## reaction 2 MoOF4(g) + 2 NH3(g) → Mo(s) + MoO2F2(g) + N2(g) + 6 HF(g)
ωB97M-V with measured sublimation enthalpies results
remark: this method missed its lab check
reaction enthalpy at 298 K: 1.44 eV

## the reaction Rh(C2H4)2Cp(g) + 1/2 H2(g) → Rh(s) + CpH(g) + 2 C2H4(g)
CCSD(T) with measured sublimation enthalpies results
reaction enthalpy at 298 K: 0.20 eV

## the reaction Ru(cymene)(tmm)(g) + 28 H2O(g) → Ru(s) + 14 CO2(g) + 38 H2(g), cymene: p-cymene, tmm: trimethylenemethane
CCSD(T) with measured sublimation enthalpies results
reaction enthalpy at 298 K: 12.34 eV